Simulation summary

MACE-MPA-0 (machine-learned potential) run on Fe2In4LuY (Amm2, orthorhombic) (remark: without LO-TO splitting) finished: top zone-centre optical mode = 180 1/cm
evGW0@r²SCAN run on Cu2SSe3SiZn (Cc, monoclinic) finished: calculated E_gap = 1.40 eV
HSE06 run on AgBa2O4Y (P4/mmm, tetragonal), under 10 GPa finished: calculated E_gap = 2.92 eV
HSE06 run on PbRhSc3SiY3 (P-6, hexagonal), biaxial ε∥ = -3.6%, (0001) plane finished: calculated E_gap = 0.00 eV
PBEsol run on Bi2O7Sr2 (Imma, orthorhombic) finished: average electron effective mass = 0.25 m₀
rVV10 run on SnSe (stannous selenide) (P21/m, monoclinic), -3% [100] uniaxial strain, lateral dimensions fixed finished: energy difference ΔE with respect to the unstrained lattice = 4.357 meV per atom, uniaxial stress σ (positive in tension) = -1.811 GPa
HSE06 run on B2Co3V (P6/mmm, hexagonal) finished: formation energy = 0.09 eV per atom
PET-MAD-S 1.6 (machine-learned potential) run on CaF6In (Fm-3m, cubic) finished: arithmetic mean of the Voigt and Reuss shear moduli = 19.00 GPa, Hill-averaged Young's modulus = 51.20 GPa, elastic stiffness c11 = 135.3 GPa, elastic stiffness c12 = 16.23 GPa, elastic stiffness c44 = 6.58 GPa, ν (Hill average) = 0.347
PBEsol+DMFT run on L12-ordered Fe3Pt, +4.5% [110] uniaxial strain, lateral dimensions fixed finished: largest screened d-shell local moment in the paramagnetic phase = 2.491 μB, instantaneous d-shell moment (maximum over sites) = 2.759 μB
LDA run on AgN4NaTa2 (P1, triclinic), under 4 GPa finished: calculated E_gap = 1.44 eV
GLLB-SC run on ordered Cd0.25Mg0.5Zn0.25Te (Pmm2, orthorhombic) finished: average electron effective mass = 0.16 m₀
PBEsol run on MnCo5Tl6 (Cmmm) finished: magnetic moment per atom = 0.62 μB per atom
HSE06 run on ordered SnSe0.75Te0.25, sheet, in-plane εxx = εyy = +2.25% finished: EA = 3.28 eV
TM run on Fe3Mn4Pd (Fmmm, orthorhombic) finished: calculated E_gap = 0.00 eV
PET-OMat-S (machine-learned potential) run on Ni8V (I4/mmm, tetragonal) (remark: without LO-TO splitting) finished: top zone-centre optical mode = 277 1/cm
LDA run on Cu2Ni3 (R-3m, rhombohedral) finished: magnetic moment per atom = 0.27 μB per atom